When an O atom (neighbours Zn at 1.92 Å (which has 4 O), Zn at 1.95 Å (4 O), Zn at 2.05 Å (3 O), Zn at 2.05 Å (4 O); 3.59 Å from the defect) at an O vacancy holding one H (charge -1; as H on metal; the missing O was bonded to 4 Zn; nearest metals Zn at 1.9 Å, Zn at 2.0 Å, Zn at 2.1 Å, Zn at 2.2 Å and Zn at 3.4 Å) in amorphous Ga-Zn oxide (Ga:Zn = 1:5) is calculated with r2SCAN (remark: not checked against measurements; a learned potential made the glass; it may ionize in a larger cell; metals trap two of the electrons, and in HSE06 such forms are almost never as stable as charge +1; without the cell's charged background, about 0.2 eV higher per unit of positive charge; with the core hole its sign may differ), the O 1s binding energy shift in the initial-state approximation, relative to the O mean in the pristine film is -0.19 eV and the defect-induced initial-state shift in the O 1s binding energy of the same atom is -0.46 eV.
We ran transition-state theory on RPBE//r2SCAN+rVV10 on the etch step (*Ge)2GeF2 + HF(g) + HF(g) → (*Ge)GeF3 + *GeH + HF(g) (HF breaking the Ge-Ge back bond, with a second HF as the proton's relay; once the site has reacted with 1 HF) on H/Ge(111) at a coverage of one H on every top-layer Ge atom (1.25 nm² cell) (remark: r2SCAN+rVV10 missed its lab check on barriers; a lower path may exist) and found that its log10 of the forward rate constant (s⁻¹) at 25 °C, starting from the adsorbed reactant is -29.4, its log10 of the forward rate constant (s⁻¹) at 250 °C, starting from the adsorbed reactant is -11.9 and its log10 of the forward rate constant (s⁻¹) at 600 °C, starting from the adsorbed reactant is -2.6.
When an O atom (bonded to 2 In and 1 Zn; 3.85 Å from the defect) at an O vacancy with one H 2.3 Å away (charge -1; as H on metal; the missing O was bonded to 1 In and 2 Ga; the metals nearest to the vacant site are Ga at 1.7 Å, In at 1.7 Å, Ga at 2.2 Å, Zn at 3.2 Å and In at 3.2 Å) in amorphous indium gallium zinc oxide with an atomic ratio of In:Ga:Zn = 2:1:1 is calculated with LAK on r2SCAN geometries (remark: such values missed their lab check; a learned potential made the glass; it may ionize in a larger cell; metals trap two of the electrons, and in HSE06 such forms are almost never as stable as charge +1), the ¹⁷O quadrupolar coupling constant C_Q is 4.17 MHz.
When a single Si atom on free-standing monolayer 1H-MoS$_{2}$ with two S vacancies, one per face, as close together as possible (at the transition state for passing through) is calculated with HSE06-D3(BJ) on r2SCAN+rVV10 geometries (remark: bonds of the sheet break open), the M$_{tot}$ (spin) is 4 μB and the computed zone-center energy gap in a periodic sheet of 79 atoms is 0.98 eV.
When a Ga–Al defect pair (Ga$_{Zr}$–Al$_{Zr}$) in monoclinic ZrO$_{2}$ in P2$_{1}$/c, monoclinic (charge 0) is calculated with r2SCAN (remark: such values missed their lab check, which had only other elements), the defect-induced change in the 3d binding energy of one zirconium atom 3.2 Å from the center of the defect (initial-state model, relative to the perfect crystal) is 0.42 eV, the defect-induced change in the 3d binding energy of one zirconium atom 4.1 Å from the center of the defect (initial-state model, relative to the perfect crystal) is -0.10 eV and the defect-induced change in the 3d binding energy of one zirconium atom 4.4 Å from the center of the defect (initial-state model, relative to the perfect crystal) is -0.06 eV.
We ran r2SCAN on an O atom (bonded to 3 Ga; 3.67 Å from the defect) at an O vacancy holding one H (charge -1; as H on metal; the missing O was bonded to 3 Ga; nearest metals Ga at 1.5 Å, Ga at 1.8 Å, Ga at 2.2 Å, Ga at 3.3 Å and Ga at 3.4 Å) in amorphous Ga2O3 (remark: not checked against measurements; a learned potential made the glass; metals trap two of the electrons; without the cell's charged background, about 0.2 eV higher per unit of positive charge; with the core hole its sign may differ) and found that its O 1s binding energy shift in the initial-state approximation, relative to the O mean in the pristine film is -0.61 eV and its defect-induced initial-state shift in the O 1s binding energy of the same atom is 0.12 eV.
When a Pca2_1 Hf$_{0.5}$Zr$_{0.5}$O$_{2}$ (001) slab in vacuum (6 cation layers) (polar axis c, Hf and Zr in alternate planes, with 2 NH3 taken up on each face per 26 Å² cell, faces named by its polarization as cut) is calculated with r2SCAN+rVV10 (remark: not checked against measurements; the lowest empty level may be a vacuum state; the film left that phase as it relaxed, and what it became depends on the search; sensitive to the arrangement of H; the k-mesh can miss a band edge), the EA of the negatively polarized surface is 0.48 eV and the computed bandgap energy (counting any surface states) is 3.89 eV.
When the reaction Ni(CH2CHCH2)(Cp)* → Ni(CH2CHCH)(Cp)* + H* on Al/Ni-terminated NiAl(110) precovered with 4.3 C2H5 per nm² (0.94 nm² cell) is calculated with rev-vdW-DF2 (remark: this method missed its lab check on clean surfaces' barriers; the layer rearranges into a higher form than its reference, and a lower one may exist), the activation energy from the adsorbed reactant is 1.34 eV, the apparent activation energy relative to the gas-phase reactant is 0.96 eV and the transition-state energy relative to that on the clean surface, both referenced to the gas phase is 0.59 eV.